{"formula": "vacant O site near the boundary between non-crystalline Al2O3 and non-crystalline InGaZn4O7", "case": "distance to interface 1 = 3.0 Å, in a-Al2O3, Al coordination number 3", "xc": "r2SCAN", "remark": "one site in one model; one charge is only metastable; the defect moves or rebonds away from this site; includes a wider rearrangement of the stack; not converged with the cell's size; a lower structure may be missing; the same calculation in HSE06 missed its lab check", "Fermi level above the amorphous InGaZn4O7 VBM at which charge states +2 and +1 have equal formation energy [eV]": 3.89}